Crystal & Symmetry & System & Theory & Magnetic moment [μB per atom] \\
\hline
cubic CmPt₂ & Fd3̄m, cubic & at 12 gigapascals & PBEsol+SOC & 2.18 \\
tetragonal Fe₂PtNi₉ & P4/mmm, tetragonal & - & LDA (VWN) & 0.93 \\